First-principles data

| crystal | system | theory | remark | energy of molecular adsorption, with negative values meaning bound [eV] |
|---|---|---|---|---|
| amorphous SiO2 with 4.1 OH per 100 Å² of surface | methoxo(methyl)bis(methylcyclopentadienyl)hafnium adsorbed on a full inhibitor layer of bis(dimethylamino)dimethylsilane (bound by SiMe2(NMe2)2 + H* → SiC4H12N* + C2H7N; 2.1 per nm²), 1.45 nm² supercell | r²SCAN+rVV10 | not checked against measurements; one patch of a glass that a learned potential made; the slab has a lower form | -0.91 |